The recoil ejection of SiF3 from the surface of dimerized Si(100) (2×1) precovered with one H per dimer atom and loaded with an additional 2.5 HF per nm² (whole SiF3 group kicked along the outward surface normal, 1 Si–Si bond to the surface, group's Si atom 0.93 Å below the topmost atom, 1.18 nm² cell, 0 K) was studied in r²SCAN (remark: this method missed its lab check on differences between elements' cohesive energies), where its frozen-fragment dissociation energy for loss of neutral SiF3 equals 2.85 eV.
Within RPBE on r2SCAN geometries, the recoil ejection of F from the surface of initially bare Cu(111), then modified (added F: 1.5 per nm²) (kick along the outward normal to the F atom, which has 3 F-Cu bonds to the surface and is outermost, 0.66 nm² cell at 0 K) (remark: the same calculation in r2SCAN missed its lab check on differences between elements' cohesive energies) is found to have a single-point removal energy of neutral F with no geometry optimization of 3.68 eV.
The recoil ejection of SiF2 from the surface of α-quartz SiO2(0001) with 9.7 geminal silanols per nm², then modified (OH replaced by F: 6.3 per nm²) (SiF2 launched as a whole along the outward normal, its Si having 2 bonds to surface O and lying 1.28 Å below the outermost atom, 1.44 nm² surface cell, T = 0 K) was studied in PBEsol on r2SCAN geometries (remark: not checked against measurements), where its frozen-fragment dissociation energy for loss of neutral SiF2 equals 10.43 eV.
Within r²SCAN, the recoil ejection of HfF from the surface of amorphous HfO2 with 6.7 OH per nm², then modified (OH replaced by F: 0.8 per nm²) (HfF launched as a whole along the outward normal, its Hf having 6 bonds to surface O and lying 1.67 Å below the outermost atom, 1.19 nm² surface cell, T = 0 K) (remark: not checked against measurements; a learned potential made the glass) is found to have a frozen-fragment dissociation energy for loss of neutral HfF of 20.36 eV.
The recoil ejection of F from the surface of Si0.5Ge0.5(100)-(2×1), with one H on each dimer atom, then modified (added HF: 1.6 per nm²) (kick along the outward normal to the F atom, which has 1 F-Si bond to the surface and lies 0.23 Å below the highest atom, 1.22 nm² cell at 0 K) was studied in HSE06 on r2SCAN geometries (remark: not checked against measurements), where its single-point removal energy of neutral F with no geometry optimization equals 6.16 eV.
The recoil ejection of F from the surface of initially clean W(110) with 3.5 F atoms added per nm² (0.85 nm² slab at 0 K, outermost F launched along the outward normal, 2 bonds to substrate W) was studied in PBEsol on r2SCAN geometries (remark: the same calculation in r2SCAN missed its lab check on differences between elements' cohesive energies), where its single-point removal energy of neutral F with no geometry optimization equals 5.58 eV.
Within RPBE on r2SCAN geometries, the recoil ejection of N from the surface of clean TiN(100) surface (0.71 nm² slab at 0 K, outermost N launched along the outward normal, 5 bonds to substrate Ti) (remark: not checked against measurements) is found to have a single-point removal energy of neutral N with no geometry optimization of 7.87 eV.
The recoil ejection of Ge(SH) from the surface of Ge(100)-(2×1), with one SH and one H on each dimer, and every SH on the same side of the row (Ge(SH) with 3 Ge-Ge bonds to the surface given a translational kick straight out along the normal, its Ge starting 2.38 Å under the highest atom, in a 1.28 nm² cell at 0 K) was studied in HSE06 on r2SCAN geometries (remark: the same calculation in r2SCAN missed its lab check on differences between elements' cohesive energies), where its frozen-fragment dissociation energy for loss of neutral Ge(SH) equals 5.09 eV.